1. amorphous In-Ga oxide (In:Ga = 1:2), O atom (bonded to 3 Ga; 2.86 Å from the defect) at an O vacancy holding one H (charge +1; as H on metal; the missing O was bonded to 2 In and 1 Ga; nearest metals Ga at 1.7 Å, In at 2.1 Å, In at 2.3 Å, Ga at 3.4 Å and Ga at 3.5 Å): r²SCAN (remark: not checked against measurements; a learned potential made the glass; without the cell's charged background, about 0.2 eV higher per unit of positive charge; with the core hole its sign may differ) initial-state O 1s binding-energy shift (relative to its element's mean in the defect-free film) 0.86 eV, initial-state O 1s binding-energy shift (relative to the same atom without the defect) 0.21 eV